DFT results

Formula & Space group & System & Method & Remark & Result \\
\hline
Si(100)-(2×1):H with one H per dimer atom & - & reaction Si-H* + Si2Cl6 → Si-Si(SiCl3)Cl2* + HCl, in-plane cell area 1.18 nm², pressure of the gas 10 Pa & transition-state theory on optB88-vdW//r2SCAN+rVV10 & r2SCAN+rVV10 missed its lab check on sticking probabilities; with estimated vibrations & log10 of the first-order rate constant for reaction of the adsorbed species, in s⁻¹, at 250 °C -4.0 \\
ZrO$_2$ in the tetragonal P42/nmc phase & - & in-plane cell vectors of the polar phase's (001) plane scaled by +2% biaxial strain, own orientation of lowest energy & DFT-r2SCAN & not checked against measurements; the tetragonal cell is distorted, and is tetragonal only on average & calculated band-gap energy 4.61 eV \\
reaction Ti(cyclo[CCHCHCHCH])(CH3)2(Cp)* → Ti(CH3)2(Cp)* + cyclo[CCHCHCHCH]* on N/Ti-terminated TiN(100) & - & - & harmonic transition-state theory on rev-vdW-DF2 & this method missed its lab check on barriers; a lower minimum than the products' lies just after the saddle; only an estimate, as no saddle converged & log10 of the backward rate constant in site⁻¹ s⁻¹ at 300 °C and unit coverages 7.9 \\
AlN & P63mc & wurtzite structure & DFT-r2SCAN & - & Bader charge of Al (on the site beside 4 N) 2.41 e; Bader charge of N (on the site beside 4 Al) -2.41 e \\
slab model of the orthorhombic Pca21 HfO$_2$ (011) surface (free-standing, 8 cation layers) & - & polar axis: c, biaxial strain: +3%, adsorbates: none, face labels: by as-cut polarization & LDA on r2SCAN+rVV10 geometries & not checked against measurements; the film left that phase as it relaxed, and what it became depends on the search & (E$_{slab}$ − N·E$_{bulk}$)/(2A), with E$_{bulk}$ at the same strain as the slab 1.592 J m⁻²; total energy minus that of the strain-free bulk P21/c structure 641.7 meV per cation; vacuum level step across the film (positive-polarization side minus negative-polarization side) 0.00 eV \\
pre-reaction complex of the gas-phase ligand exchange RhCl3 + Al(C2H5)3 → Rh(C2H5)Cl2 + Al(C2H5)2Cl & - & 2S+1 = 1 & ωB97M-V//ωB97X-D3(BJ) & not checked against measurements; a ground state's spin is unsure & H$_{rel}$ (298 K, separated reactants as zero) -124.2 kJ mol⁻¹ \\
Si_3≡Si• defect near the interface of the Hf$_{0.5}$Zr$_{0.5}$O$_2$/SiO$_2$/Si(001) stack & - & d = 0.7 Å into Si, interface 4: lower Si(001)/SiO$_2$ & DFT-HSE06 & one site in one model; shallow levels aren't counted & equilibrium trap charge state with E$_F$ at E$_v$ of Si 0.00 e; stable charge state at the Si CBM -1 e \\
Cu at the Σ9 (221)[1-10] symmetric tilt grain boundary in fcc Rh & - & substituting for Rh, 4.62 solute atoms per nm² & r2SCAN + Landauer transport & this method missed its lab check on pure metals' clean boundaries; may not be converged & ΔRA relative to the clean boundary 0.163 fΩ m²; RA product 0.567 fΩ m²; average electron reflection coefficient 56.1 %; Landauer conductance per unit cross-sectional area 0.9895 ×10¹⁵ S/m² \\
atomic O on the Ru/Si-terminated CsCl-type RuSi(110) surface & - & 1.4 O/nm², most stable site & RPBE on rescaled rev-vdW-DF2 geometries & the same calculation in rev-vdW-DF2 missed its lab check on pure metals & energy of adsorption per O atom from H$_2$O gas with release of H$_2$ gas (negative for an exothermic process) 0.19 eV \\
a-In–Ga–Zn–O with cation ratio In:Ga:Zn = 1:3:2 & - & Ga atom (bonded to 4 O; 3.29 Å from the defect) at an O vacancy holding one H (charge -1; as H on metal; the missing O was bonded to 2 In and 1 Ga; nearest metals Ga at 1.8 Å, In at 1.8 Å, In at 2.0 Å, Ga at 3.2 Å and Ga at 3.2 Å) & DFT-r2SCAN & not checked against measurements; a learned potential made the glass; it may ionize in a larger cell; metals trap two of the electrons, and in HSE06 such forms are almost never as stable as charge +1; without the cell's charged background, about 0.2 eV higher per unit of positive charge; with the core hole its sign may differ & initial-state gallium 1s core-electron binding energy minus its mean value in the film without defects -0.20 eV; initial-state ΔBE(Ga 1s) vs. the same atom without the defect -0.13 eV \\
Si substituting for Al at the Σ3 (112)[1-10] symmetric tilt grain boundary in CsCl-type RhAl & - & most stable site, one solute atom per 0.87 nm² & DFT-r2SCAN & - & distance between the silicon solute and its closest rhodium neighbor 2.47 Å; distance between the silicon solute and its closest aluminum neighbor 2.68 Å; net Bader charge of the Si solute 0.52 e; volume of the Voronoi polyhedron around the Si solute 13.1 Å^3 \\
β-Si$_3$N$_4$ & - & iron in an interstitial position (Fe$_\text{i}$), charge 0, spin 1, about S6 symmetry, nucleus: Si with 4 N at 1.73 to 1.75 Å, 2.77 Å from the atom with the most spin, mean of 6 alike & r2SCAN on HSE06 geometries & the isotropic part lacks core polarization & Si-29 contact hyperfine constant 2.43 MHz; axial spin-dipolar term b of the ²⁹Si A-tensor (A∥ = a$_{iso}$ + 2b) -0.45 MHz \\
free-standing GeO$_2$(101) thin film (rutile, P42/mnm, 6 cation layers) & - & (2×1) cell, 2 H$_2$O(ads)/46 Å² on each side & LDA on r2SCAN+rVV10 geometries & the same calculation in r2SCAN+rVV10 missed its lab check & surface formation energy (mean of both faces, relative to the crystal and free H2O at 0 K) 0.37 J m⁻²; adsorption energy per H$_2$O relative to the bare film (negative if favorable) -2.277 eV \\
hydroxylated anatase TiO$_2$(001) with 4.7 singly coordinated OH per nm², after adsorbing 4.7 HCl per nm² & - & removal of one surface atom as H2O(g), 1.28 nm² surface cell & RPBE//r2SCAN+rVV10 & not checked against measurements; an upper bound & lowest removal energy found among the sites, with any ligands supplied by the surface 0.62 eV \\
gaseous VOBr2 & - & name: dibromooxovanadium & ωB97M-V without VV10//ωB97X-D3(BJ) & - & total dipole moment 0.25 D \\
gaseous MoCl3(NH2) & - & name: amidotrichloromolybdenum & CCSD(T)//ωB97X-D3(BJ) & not checked against measurements; spin-contaminated & vertical electron affinity 1.48 eV \\
the gas-phase ion-pair formation e⁻ + Rh(iPr-amd)(CO)2 → Rh(iPr-amd)(CO)⁻ + CO⁺ + e⁻ & - & iPr-amd: N,N'-diisopropylacetamidinato & B2GP-PLYP-D3(BJ)//ωB97X-D3(BJ) & not checked against measurements & thermochemical threshold E$_{th}$(0 K) 15.06 eV \\
Nb + Os system (two neutral atoms in free space) & - & lowest state found, E(AB) − E(A) − E(B) & scalar-relativistic CCSD(T) & not checked against measurements; lacks spin-orbit coupling, which matters here; less sure, as one determinant describes the pair poorly & interatomic potential energy U(r) at r = 1.8 Å -4.048 eV \\
gaseous Si(nPr)F2 & - & name: difluoro(propyl)silicon & binary-encounter-Bethe (BEB) theory on Hartree-Fock orbitals with an ωB97M-V threshold & not checked against measurements & electron-impact total ionization cross section (TICS) at 10 eV 0.179 Å²; electron-impact total ionization cross section (TICS) at 12 eV 0.393 Å²; electron-impact total ionization cross section (TICS) at 15 eV 1.04 Å²; electron-impact total ionization cross section (TICS) at 20 eV 3.14 Å²; electron-impact total ionization cross section (TICS) at 30 eV 7.09 Å²; electron-impact total ionization cross section (TICS) at 50 eV 10.8 Å² \\
NiAl(110) surface carrying 1.1 adsorbed sulfur atoms per nm², with no adsorbates beforehand & - & reaction H2S(g) → S(surface) + H2(g), 0.92 nm² surface cell & RPBE//r2SCAN+rVV10 & r2SCAN+rVV10 missed its lab check & mean energy of reaction for building up this coverage from zero -1.23 eV \\
non-crystalline InGaZnO$_4$ formed by cooling at 3 kelvin per picosecond & - & Ga atom (bonded to 4 O; 3.83 Å from the defect) at an O vacancy (charge +2; the missing O was bonded to 1 In and 2 Ga; nearest metals Ga at 2.2 Å, In at 2.5 Å, Ga at 2.7 Å, Ga at 3.2 Å and In at 3.7 Å) & DFT-r2SCAN & not checked against measurements; a learned potential made the glass; includes a lasting rearrangement of the glass; without the cell's charged background, about 0.2 eV higher per unit of positive charge; with the core hole its sign may differ & initial-state gallium 1s core-electron binding energy minus its mean value in the film without defects -0.20 eV; initial-state ΔBE(Ga 1s) vs. the same atom without the defect -0.13 eV \\
the gas-phase dissociative electron attachment e⁻ + WSCl3 → WCl3⁻ + S & - & - & PBE0-D3(BJ)//ωB97X-D3(BJ) & not checked against measurements & thermochemical threshold E$_{th}$(0 K) 3.12 eV \\
(10-14)-oriented CoCl$_2$ surface & - & reaction Co(Me2amd)2* → Co vacancy + Co(Me2amd)2(g) (Me2amd = N,N'-dimethylacetamidinate) at a top Co atom (originally bonded to 5 Cl), 1.49 nm² surface cell & r2SCAN+rVV10 & not checked against measurements; another spin state is close in energy & E$_{des}$(etch product) 2.88 eV \\
binding of the C$_5$H$_7$O$_2$⁻ anion to [Ru(H$_2$O)$_6$]²⁺ yielding [Ru(C$_5$H$_7$O$_2$)(H$_2$O)$_4$]⁺ + 2 H$_2$O in water & - & ligand, in any protonation state: acetylacetonate & ωB97M-V/SMD//B3LYP-D4 with 12 explicit outer waters plus a DLPNO-CCSD(T) correction found without them & the same calculation in ωB97M-V/SMD missed its lab check; the method's mean absolute error on like measurements is 2.3 log units; a structure keeps a stray imaginary mode & log₁₀ K$_{bind}$ (25 °C) 13.8 \\